With r²SCAN, we obtain for Ca2Pd3CuSi4 (space group P-4m2) a density of states at the Fermi energy of 0.42 per eV per atom.